| compound | symmetry | theory | compression modulus [GPa] |
|---|---|---|---|
| Nb3VO10 | P-4, #81 | r²SCAN | 42 |
| Pt5Cd2AlSi7 | C2/c | r²SCAN | 145 |